With LAK on r2SCAN geometries, we obtain for an O atom (bonded to 1 In and 2 Ga; 2.84 Å from the defect) at an O vacancy holding one H (charge -1; as H on metal; the missing O was bonded to 1 In, 1 Ga and 1 Zn; nearest metals In at 1.7 Å, Ga at 1.8 Å, Zn at 2.1 Å, Zn at 2.8 Å and Ga at 3.1 Å) in amorphous InGaZnO4 (cooled at 3 K/ps) (remark: such values missed their lab check; a learned potential made the glass; metals trap two of the electrons, and in HSE06 such forms are almost never as stable as charge +1) a quadrupole coupling C_Q of ¹⁷O of 3.65 MHz.